compound  space group  functional  result  observed
yttrium tungsten boride (YWB4)  Cmmm, no. 65  r2SCAN  density ρ 8.24 g/cm³; energy above the lowest-energy combination of other phases 7 meV atom⁻¹; cohesive energy of the solid 6.77 eV/atom; D(EF) 0.05 per eV per atom  -
ThZr6Ni7In3PbBi3  R3, no. 146  r²SCAN+rVV10  density ρ 9.34 g/cm³; energy above the lowest-energy combination of other phases 31 meV atom⁻¹; cohesive energy of the solid 5.08 eV/atom  -
C36 MgZn2  -  r2SCAN  density ρ 5.37 g/cm³; energy above the lowest-energy combination of other phases 6 meV atom⁻¹; cohesive energy of the solid 1.71 eV/atom; D(EF) 0.21 per eV per atom  MgZn2 (η', distorted Ni2In (B8_2) type, P21/m): density = 4.34 g/cm³ (density from lattice constants, precipitate in Al-Zn-Mg alloy, electron diffraction)
KTe2O6  R-3m, no. 166  r2SCAN  density ρ 4.69 g/cm³; cohesive energy of the solid 3.74 eV/atom  -
Y2V2O7  Fd-3m  r2SCAN  density ρ 5.21 g/cm³; energy above the lowest-energy combination of other phases 47 meV atom⁻¹; cohesive energy of the solid 6.64 eV/atom; D(EF) 0.08 per eV per atom  -
Nb2SiTe4  P21/c  r²SCAN+rVV10  density ρ 6.58 g/cm³; energy above the lowest-energy combination of other phases -25 meV atom⁻¹; cohesive energy of the solid 4.62 eV/atom  -
SnAsP  Pbam, no. 55  r²SCAN+rVV10  density ρ 4.93 g/cm³; energy above the lowest-energy combination of other phases 51 meV atom⁻¹; cohesive energy of the solid 3.37 eV/atom  -
epsilon-MoO3  -  r²SCAN+rVV10  density ρ 4.84 g/cm³; energy above the lowest-energy combination of other phases 24 meV atom⁻¹; cohesive energy of the solid 5.71 eV/atom  MoO3 (orthorhombic, Pnma): density = 4.6 g/cm³, cohesive energy = 2136 kJ/mol (atomization energy at 0 K)
sodium lithium palladium hydride (Na3LiPd2H12)  P-4m2, no. 115  r²SCAN+rVV10  density ρ 2.81 g/cm³; energy above the lowest-energy combination of other phases 24 meV atom⁻¹; cohesive energy of the solid 2.57 eV/atom  -
mercury niobium sulfide (HgNb6S8)  P-3, no. 147  r2SCAN  density ρ 6.11 g/cm³; energy above the lowest-energy combination of other phases 15 meV atom⁻¹; cohesive energy of the solid 5.36 eV/atom; D(EF) 0.51 per eV per atom  -
copper platinum titanium oxide (CuPt2TiO7)  P-1, no. 2  r²SCAN+U  density ρ 8.59 g/cm³; energy above the lowest-energy combination of other phases 49 meV atom⁻¹  -
Zn7Ga24O4N26  Imm2  r2SCAN  density ρ 5.40 g/cm³; energy above the lowest-energy combination of other phases 85 meV atom⁻¹; cohesive energy of the solid 4.16 eV/atom  -
Lu2O2(O2)  P21/c, no. 14  r2SCAN  density ρ 9.44 g/cm³; energy above the lowest-energy combination of other phases 41 meV atom⁻¹; cohesive energy of the solid 6.52 eV/atom  -
Fe3Si  Pm-3n  revTPSS  density ρ 7.35 g/cm³; D(EF) 0.77 per eV per atom  Fe3Si (D0_3, Fm-3m): density = 7.25 g/cm³ (from lattice parameters)
lithium beryllium antimonide (LiBeSb)  P63mc, no. 186  r²SCAN+rVV10  density ρ 4.53 g/cm³; energy above the lowest-energy combination of other phases 13 meV atom⁻¹; cohesive energy of the solid 3.09 eV/atom  -
thorium silicide (Th2Si)  I4/m, no. 87  r2SCAN  density ρ 9.99 g/cm³; cohesive energy of the solid 6.07 eV/atom; D(EF) 0.634 per eV per atom  -
pyrite CuS2  -  PBEsol  density ρ 4.56 g/cm³; energy above the lowest-energy combination of other phases -23 meV atom⁻¹; D(EF) 0.49 per eV per atom  density = 4.24 g/cm³ (pyrite type)
Hf3TcAl2 intermetallic  P-3m1, no. 164  r2SCAN  density ρ 10.56 g/cm³; cohesive energy of the solid 5.83 eV/atom; D(EF) 0.695 per eV per atom  -
TaAsSe  Immm  r²SCAN+rVV10  density ρ 9.91 g/cm³; energy above the lowest-energy combination of other phases 115 meV atom⁻¹; cohesive energy of the solid 5.34 eV/atom; D(EF) 0.39 per eV per atom  -
Ruddlesden-Popper Sr2MoO4  -  r2SCAN  density ρ 5.61 g/cm³; energy above the lowest-energy combination of other phases -7 meV atom⁻¹; cohesive energy of the solid 5.69 eV/atom; D(EF) 0.14 per eV per atom  -
Ge2Si3As  R-3m  r²SCAN+D4  density ρ 3.86 g/cm³; energy above the lowest-energy combination of other phases 39 meV atom⁻¹  -
CaGdCoNi3 intermetallic  R3m, no. 160  r2SCAN  density ρ 7.76 g/cm³; energy above the lowest-energy combination of other phases 57 meV atom⁻¹; cohesive energy of the solid 4.28 eV/atom; D(EF) 0.41 per eV per atom  -
cadmium zinc molybdenum nitride (CdZn2MoN4)  Pmn21, no. 31  r2SCAN  density ρ 6.28 g/cm³; energy above the lowest-energy combination of other phases 40 meV atom⁻¹; cohesive energy of the solid 3.85 eV/atom  -
TiCoPo  F-43m, no. 216  r2SCAN  density ρ 9.33 g/cm³; cohesive energy of the solid 3.87 eV/atom; D(EF) 0.337 per eV per atom  -
AgGa3 intermetallic  R-3m, no. 166  r2SCAN  density ρ 7.56 g/cm³; energy above the lowest-energy combination of other phases 75 meV atom⁻¹; cohesive energy of the solid 2.78 eV/atom; D(EF) 0.30 per eV per atom  -
neodymium nickel oxide (Nd2NiO4)  P42/ncm, no. 138  r²SCAN+U  density ρ 7.41 g/cm³; energy above the lowest-energy combination of other phases 26 meV atom⁻¹  -
LuSe  P-6m2  PBEsol  density ρ 9.63 g/cm³; energy above the lowest-energy combination of other phases 37 meV atom⁻¹; D(EF) 0.46 per eV per atom  -
FeCoNi2 intermetallic  F-43m, no. 216  r2SCAN  density ρ 8.76 g/cm³; energy above the lowest-energy combination of other phases 105 meV atom⁻¹; cohesive energy of the solid 4.70 eV/atom; D(EF) 1.03 per eV per atom  -
C15 MgCu2  -  PBEsol  density ρ 6.03 g/cm³; D(EF) 0.41 per eV per atom  density = 5.76 g/cm³ (single crystal, 298 K)
samarium manganese oxide (Sm7Mn9O28)  Pm, no. 6  r²SCAN+U  density ρ 6.63 g/cm³; energy above the lowest-energy combination of other phases 17 meV atom⁻¹  -
BaAg3Se3  Cmcm  r²SCAN+rVV10  density ρ 6.38 g/cm³; energy above the lowest-energy combination of other phases 106 meV atom⁻¹; cohesive energy of the solid 3.50 eV/atom; D(EF) 0.52 per eV per atom  -
TiNb3 intermetallic  R-3m, no. 166  r2SCAN  density ρ 7.62 g/cm³; cohesive energy of the solid 5.97 eV/atom; D(EF) 1.349 per eV per atom  -